tetragonal Bi2IO4Pr (P4/mmm, no. 123), at 300 K; r2SCAN; median mean free path of heat carriers 17 nm; median heat-carrier speed 1.9 km s⁻¹; median lifetime of the phonons responsible for heat conduction 11 ps
sulvanite-type Cu3Te4V, at 600 K; r²SCAN+rVV10; median mean free path of heat carriers 51 nm; median heat-carrier speed 1.7 km s⁻¹; median lifetime of the phonons responsible for heat conduction 29 ps
monoclinic AgAs2Cs4Cu (C2/m, no. 12), at 300 K; r²SCAN+rVV10; median mean free path of heat carriers 7.7 nm; median heat-carrier speed 1.5 km s⁻¹; median lifetime of the phonons responsible for heat conduction 4.8 ps
KPrF4 (Pnma), at 600 K; r2SCAN; median mean free path of heat carriers 5.7 nm; median heat-carrier speed 2.3 km s⁻¹; median lifetime of the phonons responsible for heat conduction 2.3 ps
monoclinic AlFeO5P (P21/c, no. 14), at 300 K; r²SCAN+U; median mean free path of heat carriers 63 nm; median heat-carrier speed 3.2 km s⁻¹; median lifetime of the phonons responsible for heat conduction 15 ps
orthorhombic Gd2IrO6 (P212121, no. 19), at 300 K; r2SCAN; median mean free path of heat carriers 65 nm; median heat-carrier speed 2.4 km s⁻¹; median lifetime of the phonons responsible for heat conduction 24 ps
monoclinic MnO5Se (C2/c, no. 15), at 600 K; r²SCAN+U; median mean free path of heat carriers 12 nm; median heat-carrier speed 3.4 km s⁻¹; median lifetime of the phonons responsible for heat conduction 3.1 ps
Ag3CuF8 (R-3m), at 300 K; r2SCAN; median mean free path of heat carriers 8.8 nm; median heat-carrier speed 2.0 km s⁻¹; median lifetime of the phonons responsible for heat conduction 3.9 ps
FeB-type MnB (Pnma), at 300 K; r2SCAN; median mean free path of heat carriers 150 nm; median heat-carrier speed 4.7 km s⁻¹; median lifetime of the phonons responsible for heat conduction 30 ps
hexagonal AlGd3NiS7 (P63, no. 173), at 300 K; r2SCAN; median mean free path of heat carriers 38 nm; median heat-carrier speed 2.2 km s⁻¹; median lifetime of the phonons responsible for heat conduction 17 ps
triclinic ClLuMoO4 (P-1, no. 2), at 300 K; r2SCAN; median mean free path of heat carriers 22 nm; median heat-carrier speed 2.4 km s⁻¹; median lifetime of the phonons responsible for heat conduction 8.3 ps
rhombohedral ErO2Rb (R-3m, no. 166), at 300 K; r2SCAN; median mean free path of heat carriers 20 nm; median heat-carrier speed 2.4 km s⁻¹; median lifetime of the phonons responsible for heat conduction 9.2 ps
tetragonal CrGeO6V (P42nm, no. 102), at 300 K; r²SCAN+U; median mean free path of heat carriers 24 nm; median heat-carrier speed 4.3 km s⁻¹; median lifetime of the phonons responsible for heat conduction 4.6 ps
hexagonal Al23V4 (P63/mmc, no. 194), at 300 K; r2SCAN; median mean free path of heat carriers 33 nm; median heat-carrier speed 4.2 km s⁻¹; median lifetime of the phonons responsible for heat conduction 5.6 ps
monoclinic Ba2GeS2Se2 (P21/m, no. 11), at 300 K; r²SCAN+rVV10; median mean free path of heat carriers 20 nm; median heat-carrier speed 1.8 km s⁻¹; median lifetime of the phonons responsible for heat conduction 9.8 ps
hexagonal BBa3O3Sb (P63/mmc, no. 194), at 300 K; r²SCAN+rVV10; median mean free path of heat carriers 26 nm; median heat-carrier speed 2.0 km s⁻¹; median lifetime of the phonons responsible for heat conduction 11 ps
Cu4ZrTe4 (I-42m), at 300 K; r²SCAN+rVV10; median mean free path of heat carriers 64 nm; median heat-carrier speed 1.9 km s⁻¹; median lifetime of the phonons responsible for heat conduction 28 ps
cubic AlCr4CuSe8 (F-43m, no. 216), at 300 K; r2SCAN; median mean free path of heat carriers 140 nm; median heat-carrier speed 2.5 km s⁻¹; median lifetime of the phonons responsible for heat conduction 38 ps
SrLaAgS3 (P21/m), at 300 K; r²SCAN+rVV10; median mean free path of heat carriers 14 nm; median heat-carrier speed 2.1 km s⁻¹; median lifetime of the phonons responsible for heat conduction 6.9 ps
triclinic CuF6Pt (P-1, no. 2), at 300 K; r2SCAN; median mean free path of heat carriers 14 nm; median heat-carrier speed 1.9 km s⁻¹; median lifetime of the phonons responsible for heat conduction 6.4 ps
monoclinic Ba4F2O3 (C2/m, no. 12), at 300 K; r2SCAN; median mean free path of heat carriers 9.3 nm; median heat-carrier speed 1.8 km s⁻¹; median lifetime of the phonons responsible for heat conduction 5.0 ps
Co2MnSe4 (Fd-3m), at 300 K; r2SCAN; median mean free path of heat carriers 100 nm; median heat-carrier speed 2.4 km s⁻¹; median lifetime of the phonons responsible for heat conduction 42 ps
monoclinic AsO3Sc (C2/c, no. 15), at 300 K; r2SCAN; median mean free path of heat carriers 51 nm; median heat-carrier speed 3.0 km s⁻¹; median lifetime of the phonons responsible for heat conduction 13 ps
BaGe7P12 (R-3), at 600 K; r2SCAN; median mean free path of heat carriers 19 nm; median heat-carrier speed 2.2 km s⁻¹; median lifetime of the phonons responsible for heat conduction 8.5 ps